DFT results

| Formula | Space group | Case | Method | Remark | Result |
|---|---|---|---|---|---|
| Au$_2$SiS$_3$ | Cc | - | r2SCAN | - | electron band mass 0.44 m_0 |
| ordered LaP$_{0.5}$Sb$_{0.5}$ | P4/mmm | on the lattice of La2AsSb | PET-OMat-S (machine-learned potential) | without LO-TO splitting | highest Γ-point phonon frequency 147 cm^-1 |
| InAlSb2 | P-4m2 | +1% biaxial strain in the (001) plane | r2SCAN | - | strain energy 1.476 meV/atom; avg. in-plane stress (+ = tension) 0.726 GPa |
| Ba-Mg-Pd-Al compound BaMgPd$_2$Al$_2$ | P$\bar{3}$m1 | - | PBEsol | - | E$_f$ -0.6 eV/atom |